Simulation summary

| Compound | Space group | Case | Theory | Remark | Result |
|---|---|---|---|---|---|
| orthorhombic WMoPt₂ | Cmmm | - | DFT-r2SCAN | doubtful | EPC constant λ 0.630; electronic mean free path ℓ at 300 K 4.558 nm |
| orthorhombic Y₂Cu₂In | Immm | constrained to the Y₂Ir₂In lattice | DFT-r2SCAN | - | EPC constant λ 0.456; electronic mean free path ℓ at 300 K 4.305 nm |
| VNb3 | Fm-3m | on the lattice of TiNb3 | DFT-PBEsol | - | EPC constant λ 1.628; electronic mean free path ℓ at 300 K 1.724 nm |
| Hf2Ge | I4/mcm | - | DFT-r2SCAN | doubtful: two programs disagree under PBEsol | EPC constant λ 0.290 |